Computed values

Fr2AgSbCl6 (Fm-3m, no. 225), neutral Fr vacancy, 30-atom cell, μi = μi(pure element); HSE06 hybrid DFT (remark: doubtful: it includes the strain energy of another functional's geometry); formation energy: 4.32 eV